Task: estimate the r²SCAN+rVV10 result for Na2Ca3Br8 (C2/m).
Answer: average phonon frequency of the Na atoms 142 cm⁻¹, average phonon frequency of the Ca atoms 180 cm⁻¹ and average phonon frequency of the Br atoms 91 cm⁻¹

Task: estimate the r²SCAN+rVV10 result for ordered Mg0.4Cd0.2Zn0.4Se (Imm2).
Answer: average phonon frequency of the Mg atoms 255 cm⁻¹, average phonon frequency of the Cd atoms 102 cm⁻¹, average phonon frequency of the Zn atoms 143 cm⁻¹ and average phonon frequency of the Se atoms 148 cm⁻¹